Within LC-ωPBE, Bi₁₂GeO₂₀ (I23) (with r2SCAN cell and atomic positions) is found to have a calculated band gap Eg of 8.39 eV. When Bi12GeO20 (I23) is measured, the optical gap is 3.0 eV (absorption edge, approximate). Within TASK, orthorhombic LaGaO3 (Pnma) (on the r2SCAN structure) is found to have a calculated band gap Eg of 5.30 eV. Measurements on it find a band gap of 4.4 eV (orthorhombic perovskite).